{"formula": "Ag5Hf", "sg": "P4/mmm, tetragonal", "case": "biaxially strained by +1% in the (001) plane", "xc": "r2SCAN+SOC", "remark": "doubtful", "ΔE vs. the undeformed cell [meV atom⁻¹]": 1.071}